MgPdAg$_{4}$Zn$_{4}$ [No. 166] was studied in DFT-r2SCAN, where its net spin moment equals 0.00 μ_B/atom.

RbAlP$_{2}$O$_{6}$Cl$_{2}$ [No. 164] was studied in DFT-r2SCAN, where its calculated direct band gap equals 5.04 eV.

Within DFT-r2SCAN, Ca$_{2}$IrB(10-10) [No. 164] is found to have an E$_{surf}$ of 0.87 J m⁻².

Rb3BrCl2 [P4/mmm] was studied in r2SCAN+rVV10, where its volume per atom equals 30.8 Å3/atom.

Within r2SCAN+rVV10, AgI [No. 225] is found to have a formation energy of -0.26 eV/atom. As measured, AgI (phase not stated) has a formation enthalpy of -61.8 kJ/mol (298 K).

CaB$_{2}$C$_{2}$ [No. 140] was studied in DFT-r2SCAN, where its formation energy equals -0.43 eV/atom.

Within DFT-r2SCAN, NaGe2N3 [Imm2] is found to have a volume per atom of 12.2 Å3/atom.

the C_B(-1,-2) C_B(-3,-3) C_N(-1,-2) C_N(-1,-3) defect in hBN under (−1, −1)% strain was studied in r2SCAN Berry phase and orbital centroids, where its excited-to-ground-state difference in static dipole moment (Δμ) equals 23.6 D.

Within DFT-r2SCAN, Fe3GaAlB3 [Cmcm] is found to have a net spin moment of 0.00 μ_B/atom.

Rb$_{2}$HgO$_{2}$ [No. 139] was studied in DFT-r2SCAN, where its net spin moment equals 0.00 μ_B/atom.

Within VASP (PBE, initial state), H3C–Si(O)(O)–O–Si–SH dimers at +1% strain is found to have an O 1s chemical shift of -0.50 eV, a ΔBE(Si 2p, left atom) of 1.29 eV and a Si 2p XPS shift of the right-hand atom of 0.83 eV.

Se-doped CuI (10^16 cm⁻³) grown at 350 °C with an anion share of 0.69 was studied in HSE (33% exact exchange) defect energies in mass action, where its log10 of the hole concentration in cm⁻³ equals 19.93, its log₁₀ of the concentration of compensating charges in cm⁻³ equals 14.1, its log10 concentration at the solubility limit (at./cm³) equals 16.89 and its dopant supersaturation equals -0.111 eV.